First-principles data

Compound & Space group & System & Theory & Shortest C-Ti interatomic distance [Å] & Distance from C to the nearest occupied ideal Ti lattice site [Å] & Distance from C to the nearest Si vacancy [Å] \\
\hline
Si₃Ti₅ & P6₃/mcm, No. 193 & C bound to the Si vacancy, C in 6-fold Ti coordination & r2SCAN meta-GGA & 2.13 & 2.21 & 3.1 \\